crystal; symmetry; theory; result
Li2NaPSe4; I-42m; r²SCAN; "energy above hull 0.0 meV/atom; cohesive energy 3.14 eV/atom; density 3.41 g/cm³"
Mn4Rb3F12; Im-3m; r²SCAN; mean spins with what they induce (Mn) 4.74 μB